{"compound": "an extra Ag atom in organosilicate glass (SiCOH) with CH2 as a quarter of its bridges", "system": "charge 0, mean over cells", "method": "r2SCAN+rVV10 on r2SCAN geometries", "remark": "not checked against measurements; the glass is a bond-switching model", "barrier to migrate 10 Å from its lowest site [eV]": 0.34}
{"compound": "excess Mg atom in borophosphosilicate glass with B/Si = 3/14 and P/Si = 2/14", "system": "charge 0, mean over cells", "method": "r2SCAN+rVV10 on r2SCAN geometries", "remark": "not checked against measurements; the glass is a bond-switching model; a lower path may be missing", "barrier to migrate 10 Å from its lowest site [eV]": 2.43}
{"compound": "interstitial Ru in amorphous Y2O3", "system": "charge +2, mean over cells", "method": "r2SCAN+rVV10 on r2SCAN geometries", "remark": "not checked against measurements; a learned potential made the glass; may be too low, as a lower state was found; a lower path may be missing", "barrier to migrate 10 Å from its lowest site [eV]": 3.61}
{"compound": "excess Ni atom in borophosphosilicate glass with B/Si = 3/14 and P/Si = 2/14", "system": "charge +1, mean over cells", "method": "r²SCAN", "remark": "not checked against measurements; the glass is a bond-switching model", "barrier to migrate 10 Å from its lowest site [eV]": 1.69}
{"compound": "interstitial La in amorphous Y2Si2O7", "system": "charge +3, mean over cells", "method": "PBEsol on r2SCAN geometries", "remark": "not checked against measurements; a learned potential made the glass; a lower path may be missing", "barrier to migrate 10 Å from its lowest site [eV]": 3.60}
{"compound": "extra Ti atom in porous OSG (SiCOH) with CH3:Si = 2:3", "system": "charge 0, mean over cells", "method": "PBEsol on r2SCAN geometries", "remark": "not checked against measurements; the glass is a bond-switching model; charge or spin leaves the guest in some cells; a lower path may be missing; a saddle is unconfirmed", "barrier to migrate 10 Å from its lowest site [eV]": 2.79}
{"compound": "interstitial Co in amorphous La2Hf2O7", "system": "charge +2, mean over cells", "method": "PBEsol on r2SCAN geometries", "remark": "not checked against measurements; a learned potential made the glass", "barrier to migrate 10 Å from its lowest site [eV]": 1.82}
{"compound": "added Ir atom in hydrogenated amorphous silicon carbide with 42% H (SiC:H)", "system": "charge 0, mean over cells", "method": "DD-PBE0 on r2SCAN geometries", "remark": "not checked against measurements; the glass is a bond-switching model; a lower path may be missing; charge or spin leaves the guest in some cells", "barrier to migrate 10 Å from its lowest site [eV]": 3.94}
{"compound": "an extra Zn atom in amorphous MgSiO3", "system": "charge +2, mean over cells", "method": "DD-PBE0 on r2SCAN geometries", "remark": "not checked against measurements; a learned potential made the glass; a lower path may be missing", "barrier to migrate 10 Å from its lowest site [eV]": 2.69}
{"compound": "interstitial Sn in amorphous HfO2", "system": "charge +2, mean over cells", "method": "r²SCAN", "remark": "not checked against measurements; a learned potential made the glass; a lower path may be missing; the glass settles at the lowest site, which raises the barrier", "barrier to migrate 10 Å from its lowest site [eV]": 4.10}
{"compound": "Mn interstitial in carbon-doped oxide (SiCOH) with CH3:Si = 2:3", "system": "charge 0, mean over cells", "method": "HSE06 on r2SCAN geometries", "remark": "not checked against measurements; the glass is a bond-switching model", "barrier to migrate 10 Å from its lowest site [eV]": 2.38}
{"compound": "interstitial Sr in amorphous AlN", "system": "charge +2, mean over cells", "method": "r2SCAN+rVV10 on r2SCAN geometries", "remark": "not checked against measurements; a learned potential made the glass; a lower path may be missing", "barrier to migrate 10 Å from its lowest site [eV]": 4.45}